First-principles data

α-cristobalite SiO2(101) with 4.9 single silanols per nm², O atom (in a molecule with no bond to the surface; bonded to C and Si; accepting an H bond from O) of intact adsorbed (3-aminopropyl)triethoxysilane, coverage 0.61 per nm² | r²SCAN ΔSCF on r²SCAN+rVV10 geometries (remark: not checked against measurements) | core-level O 1s binding-energy shift (relative to O bonded to C and Si in gaseous APTES): 0.50 eV | initial-state part of the O 1s shift (relative to O bonded to C and Si in gaseous APTES): 1.21 eV | final-state (screening) part of the O 1s shift (relative to O bonded to C and Si in gaseous APTES): -0.71 eV
reaction Ru(C2H5)Cp(CO)* → Ru(C2H5)(Cp)* + CO* on Ru(10-11) | rev-vdW-DF2 (remark: this method missed its lab check; a bond is so stretched that an adsorbate may be little more than its pieces; the barrier may be far too high, as the path may not begin at the reactant's lowest pose; the path may not begin at the reactant's pose) | activation barrier from the adsorbed reactant: 0.85 eV
PH3 on bare La2O3(0001) in its hexagonal polymorph, coverage 0.83 per nm², intact | HSE06-D3//r²SCAN+rVV10 (remark: not checked against measurements) | adsorption energy (negative if bound): -0.52 eV
Cl substituting for Si at the (011) twin boundary in C54 TiSi2, one solute atom per 1.13 nm², with a the shortest axis and c the longest | DFT-PBEsol (remark: not checked against measurements) | segregation energy from a substitutional site in bulk TiSi2 (negative if bound) (most stable site): -0.04 eV
HfO2 in P42/nmc, F on O's site | DFT (r2SCAN) (remark: this charge state isn't settled) | distance from the F atom to its nearest neighbour, Hf (charge -3): 2.16 Å | displacement of the F atom from the lattice site (charge -3): 1.62 Å
interstitial H near the interface of amorphous HfO2 on amorphous InGaZnO4, 3.7 Å into the amorphous HfO2 from interface 2, bonded to 1 O at charge +1, bonded to 2 Hf at charge -1 | hybrid DFT (HSE06) (remark: one site in one model; its depth differs with its charge) | net spin moment (charge state -1): 0.00 μB | length of the H atom's shortest bond, to Hf (charge state -1): 1.942 Å | intrinsic atomic orbital (IAO) charge of the H atom (charge state -1): -0.28 e
ZnO:Se (P6_3mc, N_Se = 5.9×10²⁰ cm⁻³, substitutional on 1.39% of the O sublattice), periodic array of neutral dopants, at the undoped r2SCAN lattice, site symmetry 3m | DFT (r2SCAN) (remark: not checked against measurements) | mean nearest-neighbor distance of Se: 2.332 Å | shortest nearest-neighbor distance of Se: 2.327 Å | longest nearest-neighbor distance of Se: 2.345 Å | displacement of Se from the lattice site: 0.03 Å | mean nearest-neighbor distance of the replaced atom in the undoped host: 1.973 Å
Ne + Mn system (two neutral atoms in free space), lowest electronic state found, relative to the separate atoms | scalar-relativistic PBE0 (remark: not checked against measurements) | interaction energy (1.5 Å apart): 5.310 eV | interaction energy (1.6 Å apart): 3.552 eV | interaction energy (1.8 Å apart): 1.749 eV | interaction energy (2 Å apart): 0.972 eV | interaction energy (2.2 Å apart): 0.581 eV | interaction energy (2.4 Å apart): 0.354 eV